At the HSE06 level, ZnN in F-43m, no. 216 shows a formation enthalpy of 0.9 eV atom⁻¹.
At the GAM level, NiCaBa in P2_1/m, no. 11 shows an isotropic shear modulus μ (Hill approximation) of 5.78 GPa, a VRH-averaged elastic modulus E of 15.76 GPa, a ν_VRH of 0.364, a speed of sound (longitudinal, polycrystalline) of 2.734 km/s, a polycrystalline shear wave velocity of 1.265 km/s and an elastic Debye temperature θ_D of 128.2 K.
At the rVV10 level, SnInS3 in P-31m, no. 162 shows a frequency of the lowest Γ-point optical mode (negative values denote imaginary frequencies) of 46.06 cm-1.
At the r2SCAN-L level, CdPb6Se7 in I4/mmm, no. 139 (remark: doubtful) shows an electron effective mass of 0.21 m₀.
At the MACE-MPA-0 (machine-learned potential) level, LaBa3C4 in I4/mmm, no. 139 (remark: doubtful: it relaxed to a cell whose proportions differ from the given one's by over 8%; without LO-TO splitting) shows a highest Γ-point phonon frequency of 391 cm-1.
At the r²SCAN level, Mg2Zn2SSe3 in P3m1 (remark: without LO-TO splitting) shows a highest Γ-point phonon frequency of 372 cm-1.
At the HSE06 level, PdBaGe3 in I4mm, no. 107 (uniaxially strained by -3% along [110]) shows a density of states within about 0.2 eV of the Fermi energy of 0.310 states/eV per atom, a ΔE vs. the undeformed cell of 6.940 meV per atom and a uniaxial stress (tension positive) of -3.281 GPa.
At the MACE-MPA-0 (machine-learned potential) level, scheelite WCaO4 (uniaxially strained by -1% along [001]) shows a ΔE vs. the undeformed cell of 0.366 meV per atom and a uniaxial stress (tension positive) of -0.853 GPa.